Calculated properties

Compound & Space group & Functional & Result & experimental value \\
\hline
TlNiBrCl2 & #140 & r2SCAN+U+rVV10 & density 5.87 g/cm³; energy above competing phases 56 meV/atom & - \\
manganese nickel nitride & #123 & r2SCAN & density 6.67 g/cm³; energy above competing phases 10 meV/atom; cohesive energy 4.23 eV/atom; states at Fermi level 0.36 per eV per atom & - \\
PbBi2O4Cl & #123 & HSE06+D3 & density 9.10 g/cm³; energy above competing phases 129 meV/atom & - \\
LiCu5O8 & I-4m2 & r2SCAN & density 5.48 g/cm³; cohesive energy 3.88 eV/atom; states at Fermi level 0.203 per eV per atom & - \\
bismuth tellurium bromide & #11 & r2SCAN+D4 & density 6.40 g/cm³; energy above competing phases 22 meV/atom & BiTeBr (P3m1): density = 6.65 g/cm³ \\
Na2TiCl4 & #55 & r2SCAN+U & density 2.44 g/cm³; energy above competing phases 7 meV/atom & - \\
AgRhF6 & #2 & r2SCAN & density 4.98 g/cm³; energy above competing phases -49 meV/atom; cohesive energy 3.29 eV/atom & - \\
SrFeOS & #24 & r2SCAN & density 4.28 g/cm³; cohesive energy 4.73 eV/atom & - \\
uranium dinitride & #62 & r2SCAN & density 12.52 g/cm³; energy above competing phases 237 meV/atom; cohesive energy 6.34 eV/atom & UN2 (cubic, Fm-3m): density = 11.73 g/cm³ (theoretical density) \\
MgMnO(BO3) & #14 & r2SCAN+U+rVV10 & density 3.80 g/cm³; energy above competing phases -10 meV/atom & - \\
rubidium tribromide & #62 & r2SCAN+rVV10 & density 3.97 g/cm³; energy above competing phases -47 meV/atom; cohesive energy 2.38 eV/atom & - \\
Li3La3W2O12 & P1 & r2SCAN & density 6.75 g/cm³; cohesive energy 6.27 eV/atom & - \\
SrMn4Sb5 & #187 & r2SCAN & density 6.22 g/cm³; energy above competing phases 70 meV/atom; cohesive energy 3.12 eV/atom; states at Fermi level 0.32 per eV per atom & - \\
sodium metabismuthate & #62 & r2SCAN & density 7.20 g/cm³; energy above competing phases 33 meV/atom; cohesive energy 3.62 eV/atom & NaBiO3 (R-3): density = 6.5 g/cm³ (given as relative density) \\
PbBiSe2F & #62 & r2SCAN+rVV10 & density 7.51 g/cm³; energy above competing phases 64 meV/atom; cohesive energy 3.46 eV/atom & - \\
LiCuS & P63mc & r2SCAN & density 4.16 g/cm³; cohesive energy 3.62 eV/atom & - \\
calcium magnesium silicide & #62 & r2SCAN & density 2.24 g/cm³; energy above competing phases -80 meV/atom; cohesive energy 3.32 eV/atom & - \\
Mo6Ir & #148 & r2SCAN & density 11.81 g/cm³; energy above competing phases 111 meV/atom; cohesive energy 5.83 eV/atom; states at Fermi level 0.74 per eV per atom & - \\
CsAgMnO3 & #51 & r2SCAN+U & density 4.40 g/cm³; energy above competing phases 169 meV/atom; states at Fermi level 0.03 per eV per atom & - \\
KSr2CoO4 & #15 & r2SCAN+U & density 4.30 g/cm³; energy above competing phases 84 meV/atom & - \\
cadmium indium selenide & #121 & r2SCAN & density 5.35 g/cm³; energy above competing phases -24 meV/atom; cohesive energy 3.02 eV/atom & CdIn2Se4 (P-42m): density = 5.54 g/cm³ (direct experimental density, not x-ray) \\
TiV2Cr & #216 & PBE & density 6.10 g/cm³; energy above competing phases 103 meV/atom; cohesive energy 4.98 eV/atom; states at Fermi level 1.64 per eV per atom & - \\
NiZr2S4 & Cm & r2SCAN & density 4.53 g/cm³; energy above competing phases -12 meV/atom; cohesive energy 5.55 eV/atom & - \\
CoF2 & P42/mnm & r2SCAN & density 4.64 g/cm³; energy above competing phases -259 meV/atom; cohesive energy 4.41 eV/atom & density = 4.43 g/cm³, cohesive energy = 4.37 eV per atom (heats of formation) \\